Simulation summary

At the r2SCAN+rVV10 level, Rb2TeSe2 (Imm2) shows a number of 4p electrons per selenium atom in filled states of 4.9 and a DOS-weighted average of E − E_VBM over occupied Se 4p states of -2.07 eV.

According to r²SCAN, Fe2Rh3Cu (P4/mmm) has a Fe 3d PDOS at E_F (states/eV/Fe atom) of 0.24, a Rh 4d PDOS at E_F (states/eV/Rh atom) of 0.36 and a Cu 3d PDOS at E_F (states/eV/Cu atom) of 0.31.